Computed values

[DFT (PBEsol)] NbW2CN2 [Cm], Ta substituting for Nb, 16.7% Ta (remark: doubtful): density of states within about 0.4 eV of the Fermi level = 0.285 states/eV per atom
[DFT-LDA] Bi2Te3 [R-3m, #166], 2D slab, 3 ML: cleavage energy = 0.30 J/m2
[DFT (PBE)] HAlO2 [Pa-3], (001) surface, 11.9 Å film (remark: doubtful: it includes the strain energy of another functional's geometry): surface energy = 0.68 J/m2; vs experiment: HAlO2 (boehmite, Cmcm): mean surface energy = 0.5 J/m²
[DFT (PBE)] Cu3Al [Pmmn], (001) surface, 4.6 Å film: surface energy = 1.25 J/m2
[DFT (PBE)] Sc8Te [P-62m, #189]: density of states within about 0.4 eV of the Fermi level = 1.203 states/eV per atom
[DFT (PBEsol)] NaBaGa3P4 [P-43m] (remark: doubtful): density of states within about 0.4 eV of the Fermi level = 0.167 states/eV per atom
[PBE+D3] InAs [P3m1, #156], point defect Te_As, on 1 of 18 sublattice sites (remark: doubtful: it includes the strain energy of another functional's geometry): substitution energy = 0.15 eV
[PET-OMat-S (machine-learned potential)] MgZnGeO4 [I212121, #24], neutral point defect Ge_Zn, supercell size: 28 atoms, reference: pure elements: formation energy = 1.86 eV
[r2SCAN meta-GGA] KCl(001) surface, 9.4 Å thin film: electron affinity = 0.74 eV; vs experiment: KCl (Fm-3m): electron affinity = 0.4 eV
[rVV10] calcite-type GaBO3 [R-3c, #167], point defect Ge_Ga, on 1 of 8 sublattice sites: net spin moment of the cell = 0.997 μB, largest spin moment on one atom = 0.347 μB
[HSEsol] HfTiGe2O8 [Immm, #71]: calculated band gap = 2.98 eV
[r2SCAN+rVV10] ZrMoSe4 [P-6m2, #187], point defect Sb_Se (next to 3 Zr), on 1 of 16 sublattice sites: density of states within about 0.4 eV of the Fermi level = 0.288 states/eV per atom